Compound; Space group; Theory; Elastic stiffness coefficient c33 [GPa]; Elastic stiffness coefficient c44 [GPa]; Poisson's ratio (Voigt–Reuss–Hill average); Polycrystalline P-wave velocity [km/s]; Transverse elastic wave velocity in the polycrystal [km/s]; Debye temperature derived from elastic moduli [K]
CaBe2N2; I4/mcm; PBEsol; 124.6; 42.93; 0.262; 8.648; 4.914; 746.4